vanadium silicide (V5Si3) (space group P63/mcm, hexagonal) by r2SCAN+rVV10 → near-Fermi-level density of states (DOS, window half-width ≈ 0.4 eV) 0.699 states/eV per atom, spin polarization ratio near the Fermi energy 8.52 %, largest local magnetic moment (spin contribution) 0.769 Bohr magnetons
gold zinc silver antimonide (Au10ZnAgSb2) (space group I4/mmm, tetragonal) by LDA → near-Fermi-level density of states (DOS, window half-width ≈ 0.4 eV) 0.387 states/eV per atom
Fe2Pt2PdMn3 (space group C2/m) by HSE06 → near-Fermi-level density of states (DOS, window half-width ≈ 0.4 eV) 0.280 states/eV per atom, spin polarization ratio near the Fermi energy -31.32 %, largest local magnetic moment (spin contribution) 4.159 Bohr magnetons
Co5Ni4 (space group I4/mmm), Fe substituting for Co (next to 8 Co and 4 Ni), 1 in 15 by PBEsol → near-Fermi-level density of states (DOS, window half-width ≈ 0.4 eV) 1.101 states/eV per atom, spin polarization ratio near the Fermi energy -58.14 %, net μ_spin per cell 32.61 Bohr magnetons, largest local magnetic moment (spin contribution) 2.560 Bohr magnetons
calcium nickel zinc phosphide (Ca2Ni4ZnP3) (space group P-4m2, tetragonal), neutral C_i defect, 30-atom host supercell by rev-vdW-DF2 → near-Fermi-level density of states (DOS, window half-width ≈ 0.4 eV) 0.462 states/eV per atom
InMnTiS3 (space group Cmcm) by PBEsol (remark: not the ground state) → near-Fermi-level density of states (DOS, window half-width ≈ 0.4 eV) 0.552 states/eV per atom, spin polarization ratio near the Fermi energy -31.43 %, largest local magnetic moment (spin contribution) 2.678 Bohr magnetons
Pd-Pt compound Pd4Pt5 (space group I4/mmm, tetragonal) by vdW-DF-cx → near-Fermi-level density of states (DOS, window half-width ≈ 0.4 eV) 1.608 states/eV per atom
cobalt palladium copper oxide (CoPd2CuO) (space group P4/mmm, tetragonal) by r2SCAN → near-Fermi-level density of states (DOS, window half-width ≈ 0.4 eV) 0.473 states/eV per atom, spin polarization ratio near the Fermi energy -54.76 %, largest local magnetic moment (spin contribution) 1.819 Bohr magnetons
Sc-Hf-Ir compound Sc2HfIr9 (space group P4/mmm, tetragonal) by r2SCAN+D3(BJ) → near-Fermi-level density of states (DOS, window half-width ≈ 0.4 eV) 0.833 states/eV per atom
Ag2TcI6 (space group R-3) by r2SCAN+rVV10 → near-Fermi-level density of states (DOS, window half-width ≈ 0.4 eV) 0.834 states/eV per atom
vanadium tantalum oxide (VTaO4) (space group P21/c, monoclinic) by LDA → near-Fermi-level density of states (DOS, window half-width ≈ 0.4 eV) 0.400 states/eV per atom, spin polarization ratio near the Fermi energy 80.81 %, largest local magnetic moment (spin contribution) 1.665 Bohr magnetons
CaCu4Si3 (space group P4/mmm), Bi substituting for Si (5-fold site), 1 in 12 by PBEsol → near-Fermi-level density of states (DOS, window half-width ≈ 0.4 eV) 0.342 states/eV per atom
B8 aluminum arsenide, Bi at the Al position, 1 out of 18 by OFR2 (remark: doubtful) → near-Fermi-level density of states (DOS, window half-width ≈ 0.4 eV) 0.220 states/eV per atom
Ta-Co compound TaCo2 (space group Fd-3m, cubic), Mn_Ta defect, with 12.5% manganese by HSE06 → near-Fermi-level density of states (DOS, window half-width ≈ 0.4 eV) 0.500 states/eV per atom, spin polarization ratio near the Fermi energy 7.97 %, net μ_spin per cell 38.32 Bohr magnetons, largest local magnetic moment (spin contribution) 4.116 Bohr magnetons
Sc-Ni-Sn compound Sc3Ni8Sn (space group Cm, monoclinic), neutral Sc_Ni defect (site 2 of 4), 36-atom host supercell by HISS → near-Fermi-level density of states (DOS, window half-width ≈ 0.4 eV) 0.478 states/eV per atom
hexagonal Co3N, P_N defect, 1 out of 6 by HSE12 (remark: doubtful: the cell isn't fully relaxed) → near-Fermi-level density of states (DOS, window half-width ≈ 0.4 eV) 0.131 states/eV per atom, spin polarization ratio near the Fermi energy 27.67 %, net μ_spin per cell 40 Bohr magnetons, largest local magnetic moment (spin contribution) 2.360 Bohr magnetons
Zr-Ta-Ga compound ZrTa3Ga2 (space group Fmm2, orthorhombic) by PBEsol → near-Fermi-level density of states (DOS, window half-width ≈ 0.4 eV) 0.486 states/eV per atom
Ti-Mo-Al compound TiMoAl4 (space group I-4m2, tetragonal), Mn_Mo defect, 1 out of 4 by PBEsol → near-Fermi-level density of states (DOS, window half-width ≈ 0.4 eV) 0.589 states/eV per atom, spin polarization ratio near the Fermi energy -4.81 %, net μ_spin per cell 2.446 Bohr magnetons, largest local magnetic moment (spin contribution) 2.587 Bohr magnetons
AuCu I, Pb_Au defect, 1 out of 16 by PBEsol → near-Fermi-level density of states (DOS, window half-width ≈ 0.4 eV) 0.288 states/eV per atom
Co2Ni3Cu2 (space group I4mm), neutral Ni-on-Cu antisite (next to 8 Cu and 4 Ni), 35-atom cell by BEEF-vdW → near-Fermi-level density of states (DOS, window half-width ≈ 0.4 eV) 1.025 states/eV per atom, spin polarization ratio near the Fermi energy -63.62 %, net μ_spin per cell 25.43 Bohr magnetons, largest local magnetic moment (spin contribution) 1.718 Bohr magnetons
Mn-Fe-Co-Ni compound MnFeCo20Ni2 (space group Amm2, orthorhombic) by r2SCAN → near-Fermi-level density of states (DOS, window half-width ≈ 0.4 eV) 0.801 states/eV per atom, spin polarization ratio near the Fermi energy -67.76 %, largest local magnetic moment (spin contribution) 3.156 Bohr magnetons
Mo-Cu-Al compound Mo5CuAl2 (space group P-4m2, tetragonal), neutral v_Al defect, 32-atom host supercell by HSE06 → near-Fermi-level density of states (DOS, window half-width ≈ 0.4 eV) 0.451 states/eV per atom
Pd-Zn compound PdZn8 (space group I4/mmm, tetragonal) by r2SCAN → near-Fermi-level density of states (DOS, window half-width ≈ 0.4 eV) 0.245 states/eV per atom
zinc vanadium oxide (ZnV2O4) (space group Fd-3m, cubic), Pt_V defect, 1 out of 8 by HSE06 (remark: not the ground state) → near-Fermi-level density of states (DOS, window half-width ≈ 0.4 eV) 0.000 states/eV per atom, net μ_spin per cell 13 Bohr magnetons, largest local magnetic moment (spin contribution) 1.665 Bohr magnetons
ordered Al0.125In0.875 (space group P-6m2, hexagonal) by vdW-DF3-opt1 → near-Fermi-level density of states (DOS, window half-width ≈ 0.4 eV) 0.457 states/eV per atom
Ge6C (space group C2/m, monoclinic) by optB88-vdW → near-Fermi-level density of states (DOS, window half-width ≈ 0.4 eV) 0.065 states/eV per atom
Ti6Ru7Al16 (space group Fm-3m), neutral Al-on-Ti antisite, 29-atom cell by LAK → near-Fermi-level density of states (DOS, window half-width ≈ 0.4 eV) 0.445 states/eV per atom
D022 NbAl3, Mn_Nb defect, 1 out of 9 by r2SCAN → near-Fermi-level density of states (DOS, window half-width ≈ 0.4 eV) 0.171 states/eV per atom, spin polarization ratio near the Fermi energy -1.41 %, net μ_spin per cell 2.229 Bohr magnetons, largest local magnetic moment (spin contribution) 2.955 Bohr magnetons
La-Fe-Sn compound LaFeSn3 (space group I4mm, tetragonal) by AM05 → near-Fermi-level density of states (DOS, window half-width ≈ 0.4 eV) 0.595 states/eV per atom
Rh2NiZn3 (space group P-3m1) by r2SCAN → near-Fermi-level density of states (DOS, window half-width ≈ 0.4 eV) 0.470 states/eV per atom
TiWRh3Co3 (space group P-4m2) by WC → near-Fermi-level density of states (DOS, window half-width ≈ 0.4 eV) 0.869 states/eV per atom
Ti5NbZn6 (space group Immm) by HSE06 → near-Fermi-level density of states (DOS, window half-width ≈ 0.4 eV) 0.398 states/eV per atom, spin polarization ratio near the Fermi energy 13.15 %, largest local magnetic moment (spin contribution) 0.889 Bohr magnetons